Calculated properties

InCoF6 in R-3 / r²SCAN / largest local magnetic moment (spin contribution): 3.215 μ_B
C15 PuAl2 / r²SCAN+SOC / largest local magnetic moment (spin contribution): 5.088 μ_B / largest absolute orbital contribution to an atom's magnetic moment: 1.815 μ_B
Y6Mn2Al2PS13 in P1 / mBEEF (remark: not the ground state) / largest local magnetic moment (spin contribution): 4.213 μ_B
Cs2NiP2S6 in P21/c / r²SCAN / largest local magnetic moment (spin contribution): 1.454 μ_B
K4RuN6O12 in R-3, neutral K-site vacancy (V_{K}) (site 2 of 2), 46-atom cell / r²SCAN (remark: doubtful: the run may have ended in a false, metastable or unconverged electronic or spin state) / largest local magnetic moment (spin contribution): 0.431 μ_B
NiPbF6 in R-3 / DFT-LDA / largest local magnetic moment (spin contribution): 1.642 μ_B
NbVI6 in P-31m / r²SCAN+D3(BJ)-ATM / largest local magnetic moment (spin contribution): 2.578 μ_B
MgMn2F6 (0001) surface in R-3, 10.1 Å film / PBEsol+U+SOC / largest local magnetic moment (spin contribution): 4.708 μ_B / largest absolute orbital contribution to an atom's magnetic moment: 0.002 μ_B
plutonium(III) oxyfluoride in P4/nmm / HISS / largest local magnetic moment (spin contribution): 4.381 μ_B
VO2 in I4/m, (100) surface, 15.0 Å film / HSE / largest local magnetic moment (spin contribution): 1.078 μ_B
MnPd2O6 in P-31m / rVV10 / largest local magnetic moment (spin contribution): 2.537 μ_B
PbFe2SnO6 in Pmn21 / HSE (remark: not the ground state) / largest local magnetic moment (spin contribution): 4.101 μ_B
sigma-dinickel diphosphate (010) surface, 4.9 Å film / HSE (remark: not the ground state) / largest local magnetic moment (spin contribution): 1.756 μ_B
β-Co2As2O7 in C2/m, (110) surface, 14.9 Å film / HSE / largest local magnetic moment (spin contribution): 2.736 μ_B
Cu2CoSiO5 in C2/m, substitutional Fe on the Co site (Fe_{Co}), 1 in 4 / B3PW91 (remark: doubtful) / largest local magnetic moment (spin contribution): 3.659 μ_B
CuMnGaSeS2 in P1 / GGA-PBEsol (remark: not the ground state) / largest local magnetic moment (spin contribution): 4.140 μ_B / excess enthalpy over a mechanical mixture of Cm CuMnGaS3 and Cm CuMnGaSe3: -0.136 meV/atom